[HSE06 hybrid DFT] V3O(PO4)3 [P21/m]: computed least direct gap = 1.79 eV
[r2SCAN+rVV10] RbBiBr₄ [C2/c, No. 15]: energy above hull = 40 meV/atom, cohesive energy = 2.76 eV/atom, density = 4.32 g/cm³, formation energy with spin-orbit coupling = -1.145 eV/atom
[r2SCAN meta-GGA] K₃Na₂IrO₆ [C2/m, No. 12]: electrons per atom (filled shells, K 3p) = 5.9, band centre from the Fermi level (filled shells, K 3p) = -13.11 eV, electrons per atom (filled shells, Ir 5d) = 5.9, band centre from the Fermi level (filled shells, Ir 5d) = -5.61 eV, electrons per atom (filled shells, O 2p) = 5.0, band centre from the Fermi level (filled shells, O 2p) = -2.39 eV
[HSE06 hybrid DFT] NaAgCl₄ [P2₁/c, No. 14]: computed least direct gap = 1.89 eV, computed band gap with spin-orbit coupling = 1.89 eV
[r2SCAN meta-GGA] Sc₈PtZn₂ [C2/m, No. 12]: net spin moment (with spin-orbit coupling) = 1.33 μB per formula unit
[r2SCAN meta-GGA] NiAgZn₄ [C2/m, No. 12]: shear modulus = 38.7 GPa, Young's modulus = 104 GPa, Poisson ratio = 0.35, density = 8.65 g/cm³, hydrostatic bulk modulus = 116 GPa, universal anisotropy index = 4.7
[r2SCAN meta-GGA] potassium aluminium tetrafluoride [P2₁/m, No. 11]: mean Bader basin volume (K) = 18.8 Å³, mean Bader basin volume (Al) = 3.0 Å³, mean Bader basin volume (F) = 14.4 Å³
[r2SCAN meta-GGA] NdAsS [Pnma, No. 62]: sunlight absorbed by an opaque piece = 59 %, daylight through a 10 nm film = 32 %, width of hyperbolic range = 0.00 eV, mean interband ε2 from 800 to 2500 nm = 13